Simulation summary

* amorphous SiO2 surface bearing 4.1 OH groups per nm², reaction O-H* + Ru(tmm)(CO)3 → O-Ru(CO)3(tmm·H)* (Ru(tmm)(CO)3 = tricarbonyl(trimethylenemethane)ruthenium) at a full inhibitor layer of (dimethylamino)dimethyl(3,3,3-trifluoropropyl)silane (bound by SiMe2(C2H4CF3)(NMe2) + H* → SiC5H10F3* + C2H7N; 2.1 per nm²), less one molecule per cell,, 1.45 nm² cell: ωB97M-V//r2SCAN+rVV10 (remark: not checked against measurements; one patch of a glass that a learned potential made; the slab has a lower form) saddle-point energy relative to the isolated reactants 0.70 eV, activation energy from the adsorbed state 1.45 eV, ΔETS, inhibited minus uninhibited surface, each at its best site 0.57 eV, reaction energy to the adsorbed products, relative to the separated reactants -0.82 eV